First-principles data

Compound	Space group	Case	Theory	Remark	γ_surf [J/m^2]
NiCuAl4	P-3m1	(10-10) surface, 4.9 Å film	MACE-MPA-0 (machine-learned potential)	-	1.0
YZn4Ga2	Cmmm	(100) surface, 10.1 Å film	PET-OMAD-S (machine-learned potential)	-	1.1
hexagonal Mg3La3Ir2Au(10-10) slab	P-62m, no. 189	d_slab = 13.1 Å	PET-OMAD-S (machine-learned potential)	-	1.0
monoclinic TlHfS2F(010) slab	P21/m, no. 11	d_slab = 5.5 Å	r2SCAN+SOC	doubtful: it includes the strain energy of another functional's geometry	0.6
tetragonal Au2AgZn(110) slab	P4/mmm, no. 123	d_slab = 6.3 Å	HSE12s	doubtful: it includes the strain energy of another functional's geometry	0.9
orthorhombic PtAu(100) slab	Cmmm, no. 65	d_slab = 6.9 Å	DFT (LDA)	-	2.5
monoclinic Ta4W3Mo4(110) slab	C2/m, no. 12	d_slab = 8.9 Å	DFT (LDA)	doubtful: it includes the strain energy of another functional's geometry	3.6
rhombohedral Pb5Se2Te3(11-20) slab	R-3m, no. 166	d_slab = 8.9 Å	DFT (LDA)	doubtful: it includes the strain energy of another functional's geometry	0.4
cubic RuPtP(110) slab	F-43m, no. 216	d_slab = 3.9 Å	r2SCAN+SOC	-	1.9
orthorhombic Cu2CdSiS2Se2(110) slab	Fmm2, no. 42	d_slab = 13.9 Å	HISS	doubtful: it includes the strain energy of another functional's geometry	0.7
In2PSb	Amm2	(110) surface, 9.1 Å film	hybrid DFT (HSE06)	doubtful: it includes the strain energy of another functional's geometry	0.2
Zn2Al7	P-31m	(10-10) surface, 8.5 Å film	HISS	doubtful: it includes the strain energy of another functional's geometry	0.9
orthorhombic TaRuSi(010) slab	Pnma, no. 62	d_slab = 7.7 Å	BEEF-vdW	doubtful: it includes the strain energy of another functional's geometry	2.9
SrAu6Si	R-3m	(10-10) surface, 5.8 Å film	MACE-MPA-0 (machine-learned potential)	-	0.5
monoclinic Ga2Al2NP3(010) slab	Cm, no. 8	d_slab = 7.3 Å	PET-OMAD-S+D3(BJ) (machine-learned potential)	-	1.1
Zr3Au	P4/mmm	(110) surface, 9.0 Å film	DFT (r2SCAN)	-	1.7